Computed values

Q: What does hybrid DFT (HSE06) give for the (100) face of Co2Pd2Ni5 in C2/m, no. 12 (10.2 Å film) (remark: doubtful: it includes the strain energy of another functional's geometry)?
A: The surface energy is 1.64 J/m2.

Task: estimate the DFT (r2SCAN) result for the (11-20) face of InGaZnO4 in R3m, no. 160 (6.6 Å film).
Answer: surface energy 1.22 J/m2

Q: What does rigid-ion Morse (force field) give for the (001) face of Li2O in P4_2/mnm, no. 136 (4.6 Å film)?
A: The surface energy is 1.05 J/m2.

Q: What does DFT (r2SCAN) give for the (001) surface of Fr2SnI4 in I4/mmm (9.6 Å film)?
A: The surface energy is 0.07 J/m2.

Task: estimate the hybrid DFT (HSE06) result for the (110) surface of Nb2Ni2GeSi in Pmc21 (9.8 Å film) (remark: doubtful: it includes the strain energy of another functional's geometry).
Answer: surface energy 2.72 J/m2

Task: estimate the BLYP result for the (101) face of VMo4GeSi2 in I4/mcm, no. 140 (6.5 Å film) (remark: doubtful: it includes the strain energy of another functional's geometry).
Answer: surface energy 1.46 J/m2

Q: What does DFT (PBEsol) give for the (10-10) face of Nb2CoAl3 in P6_3/mmc, no. 194 (4.4 Å film)?
A: The surface energy is 2.22 J/m2.

Q: What does MACE-MPA-0 (machine-learned potential) give for the (110) face of NaCuC2 in P4/mmm, no. 123 (7.9 Å film)?
A: The surface energy is 0.38 J/m2.

Q: What does DFT (r2SCAN) give for the (311) face of Cu3Ge in Pm-3m, no. 221 (5.5 Å film)?
A: The surface energy is 1.30 J/m2.

Task: estimate the vdW-DF-cx result for the (001) face of NbCoSi in P4/nmm, no. 129 (18.5 Å film) (remark: doubtful: it includes the strain energy of another functional's geometry).
Answer: surface energy 2.78 J/m2

Q: What does MACE-MPA-0 (machine-learned potential) give for the (110) face of In3Se4 in C2/m, no. 12 (11.4 Å film)?
A: The surface energy is 0.11 J/m2.

Q: What does PET-MAD-S 1.6 (machine-learned potential) give for the (010) face of TaNbMoP3 in Amm2, no. 38 (8.1 Å film) (remark: doubtful: the cells may differ in a second way, such as a distortion that only some of them made, so their differences needn't come from the stated change)?
A: The surface energy is 2.49 J/m2.

Q: What does DFT (PBEsol) give for the (110) face of VMn2As in Fm-3m, no. 225 (8.0 Å film) (remark: doubtful)?
A: The surface energy is 2.22 J/m2.

Q: What does BEEF-vdW give for the (11-20) surface of CaYPt4In2 in P-6m2 (11.3 Å film) (remark: doubtful: it includes the strain energy of another functional's geometry)?
A: The surface energy is 1.02 J/m2.

Task: estimate the PET-MAD-S 1.6 (machine-learned potential) result for the (110) surface of La3ScZn4 in P4/mmm (12.3 Å film).
Answer: surface energy 0.89 J/m2

Task: estimate the HISS result for the (001) face of ScFe4Si2 in P4_2/mnm, no. 136 (5.6 Å film) (remark: doubtful: it includes the strain energy of another functional's geometry).
Answer: surface energy 1.49 J/m2